{"formula": "isolated neutral Ta–Pb diatomic system", "case": "spin treatment: unrestricted, state: lowest found", "xc": "scalar-relativistic r2SCAN", "excess of α over β electrons at an interatomic distance of 0.45 Å": 1, "excess of α over β electrons at an interatomic distance of 0.5 Å": 1, "excess of α over β electrons at an interatomic distance of 0.6 Å": 1, "excess of α over β electrons at an interatomic distance of 0.7 Å": 1, "excess of α over β electrons at an interatomic distance of 0.8 Å": 1, "excess of α over β electrons at an interatomic distance of 0.9 Å": 1}
{"formula": "isolated neutral Os–Tl diatomic system", "case": "spin treatment: unrestricted, state: lowest found", "xc": "scalar-relativistic r2SCAN", "excess of α over β electrons at an interatomic distance of 2 Å": 3, "excess of α over β electrons at an interatomic distance of 2.2 Å": 3, "excess of α over β electrons at an interatomic distance of 2.4 Å": 3}